Computed values

Within r2SCAN with HSE06 band edges, the point defect Sc_Be in tetragonal BeCN2 (I-4m2) is found to have an emission width at 300 K (hole capture at charge 0) of 0.74 eV.
tetragonal Ba4HfTi3O12 (I4mm) was studied in r²SCAN, where its volume equals 13.3 Å³/atom.
a tetragonal HfVGe(101) slab (I4/mmm) (Hf-terminated, with V beneath) was studied in r²SCAN, where its work function equals 3.83 eV.
The (10-2) surface of CsCN5 (P21/c) (ending in half a plane of N over N) was studied in r²SCAN, where its filled surface states above valence top equals 1.59 eV and its tensile surface stress averaged over directions equals 0.3 N/m.
Within r²SCAN, a cubic WFe4Pt(100) slab (F-43m) (terminated by a half layer of Pt, with 2 Fe beneath) is found to have an outer atoms move out from slab middle (Pt) of -0.36 Å.
Within r²SCAN, a monoclinic La2Ti2SiO9(100) slab (C2/m) (O-terminated, with La beneath) is found to have a surface energy of 1.15 J/m2.
Within r²SCAN, a monoclinic ruthenium monosilicide(20-1) slab (C2/m) (Si-terminated, with Ru beneath) is found to have a tensile surface stress averaged over directions of 0.8 N/m.
Within HSE, the (100) surface of TeSe2 (C2/m) (ending in Se over Te, from the bulk band edges) is found to have an ionization energy of 5.31 eV.